Computed values

We ran vdW-DF2 on ordered In₀.₅Al₁.₅NAs (No. 35) and found that its density of states within about 0.2 eV of the Fermi level is 0.229 states/eV per atom.

We ran HISS on YHgPb (No. 186) and found that its density of states within about 0.2 eV of the Fermi level is 0.392 states/eV per atom.

We ran PBEsol on Ba2Au2Zn (C2/m) (+1.6% biaxial strain in the (001) plane, other dimensions held) and found that its density of states within about 0.2 eV of the Fermi level is 0.673 states/eV per atom, its energy relative to the unstrained cell is 3.616 meV/atom and its mean in-plane stress, positive in tension is 1.216 GPa.

We ran r2SCAN+SOC on Au3Cu2 (R-3m) and found that its density of states within about 0.2 eV of the Fermi level is 0.295 states/eV per atom.

We ran HSE06 on CdRuNi₂C (No. 123) and found that its density of states within about 0.2 eV of the Fermi level is 0.115 states/eV per atom.

When LaSb (lanthanum antimonide) (No. 123) (constrained to the PuSb lattice) is calculated with r2SCAN, the density of states within about 0.2 eV of the Fermi level is 0.849 states/eV per atom and the mean Fermi velocity is 3.401 10⁵ m/s.

When La₂FeIr₄Ga₃ (No. 115) is calculated with HSE06 (remark: not the ground state), the density of states within about 0.2 eV of the Fermi level is 0.396 states/eV per atom, the spin polarisation near the Fermi level is -22.39 % and the largest spin moment on one atom is 3.596 μB.

We ran PBEsol on Nb₂Ni (No. 69) and found that its density of states within about 0.2 eV of the Fermi level is 0.804 states/eV per atom, its mean Fermi velocity is 4.365 10⁵ m/s, its shear modulus (Hill average) is 68.40 GPa, its Young's modulus (Hill average) is 184.1 GPa, its Poisson's ratio (Hill average) is 0.345 and its longitudinal speed of sound in a polycrystal is 5.678 km/s.

We ran rev-vdW-DF2 on CuO₂ (copper peroxide) (No. 136) and found that its density of states within about 0.2 eV of the Fermi level is 0.974 states/eV per atom and its energy relative to the Cmcm structure is -43.22 meV/atom.

We ran MS-PBEl on δ′-Ti2N (I41/amd) and found that its density of states within about 0.2 eV of the Fermi level is 0.434 states/eV per atom.

We ran GAM on Sc₄TiTe₃ (No. 221) and found that its density of states within about 0.2 eV of the Fermi level is 0.953 states/eV per atom and its spin polarisation near the Fermi level is 50.52 %.

We ran TM on NbB₃ (No. 166) and found that its density of states within about 0.2 eV of the Fermi level is 0.097 states/eV per atom.

We ran GFN1-xTB (tight binding) on Ti₂Se₃ (No. 166) (uniaxial strain ∥ [11-20]: +1%) and found that its density of states within about 0.2 eV of the Fermi level is 4.723 states/eV per atom, its energy relative to the unstrained cell is 0.589 meV/atom and its uniaxial stress, positive in tension is 0.847 GPa.

When Ag₂NiAu (No. 123) is calculated with MVS (remark: doubtful: the average over energy may be far from the value at the Fermi level itself, and can even change the other way), the density of states within about 0.2 eV of the Fermi level is 0.617 states/eV per atom.

When NiSi (nickel monosilicide) (No. 59) is calculated with HSE06, the density of states within about 0.2 eV of the Fermi level is 0.186 states/eV per atom and the mean Fermi velocity is 8.412 10⁵ m/s.

We ran AM05 on Nb9Cu (Cmmm) and found that its density of states within about 0.2 eV of the Fermi level is 1.159 states/eV per atom.

When Zr2IrNi3Si4 (P-4m2) (+1% biaxial strain in the (001) plane) is calculated with LDA, the density of states within about 0.2 eV of the Fermi level is 0.392 states/eV per atom.

We ran SCAN on BaPtCdGa₂ (No. 119) and found that its density of states within about 0.2 eV of the Fermi level is 0.606 states/eV per atom.

We ran r2SCAN on alpha-diplatinum silicide (uniaxial ε_[110] = +2%, ε_⊥ = 0) and found that its density of states within about 0.2 eV of the Fermi level is 0.261 states/eV per atom, its mean Fermi velocity is 10.27 10⁵ m/s, its energy relative to the unstrained cell is 8.256 meV/atom and its uniaxial stress, positive in tension is 8.181 GPa.

We ran LDA on NbGaF3 (Pm-3m) and found that its density of states within about 0.2 eV of the Fermi level is 1.219 states/eV per atom.

When Ti₅Se₄ (No. 87) (external pressure of 5 GPa) is calculated with PBEsol, the density of states within about 0.2 eV of the Fermi level is 0.667 states/eV per atom.

When Fe₄Ir (No. 87) is calculated with MS1, the density of states within about 0.2 eV of the Fermi level is 0.783 states/eV per atom, the spin polarisation near the Fermi level is 9.21 % and the largest spin moment on one atom is 2.543 μB.

When Ca₃Zn₂As₄ (No. 12) is calculated with r2SCAN+SOC, the density of states within about 0.2 eV of the Fermi level is 0.093 states/eV per atom.

When Pt₅S (No. 12) is calculated with mBEEF, the density of states within about 0.2 eV of the Fermi level is 0.775 states/eV per atom.